First-principles data

## L12 FePd3, +3% biaxial strain in the (110) plane
HSE06 results
remark: without LO-TO splitting
highest zone-center phonon frequency: 230 cm⁻¹